DFT results

When BCl* → B* + Cl* on Ru(0001) is calculated with non-spin-polarized r²SCAN+rVV10//rev-vdW-DF2 (remark: the same calculation in rev-vdW-DF2 missed its lab check; these minima needn't be the lowest), the forward barrier from the local minimum just before the transition state is 0.536 eV and the reverse barrier from the local minimum just after the transition state is 0.764 eV. We ran non-spin-polarized r²SCAN+rVV10//rev-vdW-DF2 on the loss of one H atom from adsorbed CH3CH2C(O)CHCHCHCH to the Mo(110) surface, leaving CH3CH2C(O)CHCHCCH* and H* (remark: the same calculation in rev-vdW-DF2 missed its lab check; these minima needn't be the lowest) and found that its forward barrier from the local minimum just before the transition state is 0.080 eV and its reverse barrier from the local minimum just after the transition state is 1.109 eV.